DFT results

PET-OMAD-S (machine-learned potential) run on rhombohedral Pb3CdSnTe5 (R3m), +0.8% biaxial strain in the (0001) plane finished: strain energy = 0.598 meV/atom, avg. in-plane stress (+ = tension) = 0.381 GPa
PET-MAD-S 1.6 (machine-learned potential) run on monoclinic Mg2SnCdSe4 (C2/m), +1.5% biaxial strain in the (010) plane finished: strain energy = 3.621 meV/atom, avg. in-plane stress (+ = tension) = 1.675 GPa